[DFT-LDA] InSc2Y2N5 (No. 160), (11-20) biaxial strain, ε = -4.5% (remark: doubtful): mean electron mass = 0.32 m_e
[DFT-LDA] ScGe2SbTe5 (No. 156) (remark: doubtful: the gap is so narrow that the bands may be inverted): mean electron mass = 0.20 m_e
[DFT (PBEsol)] AlGaIn2O6 (No. 146), (0001) biaxial strain, ε = +3%: mean electron mass = 0.20 m_e
[DFT (PBEsol)] LuGe2TaO6 (No. 225): mean electron mass = 0.28 m_e
[DFT (PBEsol)] Sc2GaAlO6 (R3), +2.25% shear strain between [0001] and [1-100] (remark: doubtful): mean electron mass = 2.37 m_e
[PBE+D3(BJ)] WSeTe (No. 187), (0001) biaxial strain, ε = +1% (remark: doubtful): mean electron mass = 0.45 m_e
[DFT (r2SCAN)] NaHZr2O5 (Cm): mean electron mass = 1.27 m_e
[DFT (PBEsol)] AlGa3In2N6 (No. 8): mean electron mass = 0.14 m_e
[DFT (PBE)] SiO2 (No. 5): mean electron mass = 0.58 m_e; vs experiment: SiO2 (amorphous): electron mass 0.5 m_e (film, tunnelling effective mass, thermally grown thin oxide, Fowler-Nordheim tunnelling)
[DFT (r2SCAN)] PbBr2 (No. 136) (remark: doubtful): mean electron mass = 0.50 m_e
[DFT (PBE)] Si3GeN4SeO (P1), -1.5% biaxial strain in the (100) plane: mean electron mass = 0.71 m_e
[LAK] NbLiO3 (No. 12) (remark: doubtful): mean electron mass = 1.36 m_e
[DFT (r2SCAN)] Cr2Cl5 (C2/c) (remark: doubtful): mean electron mass = 1.55 m_e
[DFT (PBEsol)] Zn6CdO7 (No. 44): mean electron mass = 0.08 m_e
[DFT (r2SCAN)] SnMg2SiO6 (No. 9): mean electron mass = 0.43 m_e
[PBEsol+SOC] MoSe2, sheet: mean electron mass = 0.49 m_e
[DFT-LDA] Ga2B2N3As (No. 25), at p = 2 GPa: mean electron mass = 0.45 m_e
[MS2] Pb2HfTiO6 (Pmm2), -0.8% biaxial strain in the (001) plane: mean electron mass = 0.32 m_e
[DFT (PBE)] Ag4SSe (No. 38): mean electron mass = 0.27 m_e
[DFT (PBE)] FeMgSrH6 (No. 216): mean electron mass = 0.93 m_e
[DFT (PBE)] ZrPI, free-standing 2D crystal: mean electron mass = 0.58 m_e
[SCAN] Hf2BaSrO6 (No. 225): mean electron mass = 0.48 m_e
[DFT (r2SCAN)] rock-salt MgSe (No. 225): mean electron mass = 0.30 m_e
[optB88-vdW] W3MoS6Te2 (Pm): mean electron mass = 0.66 m_e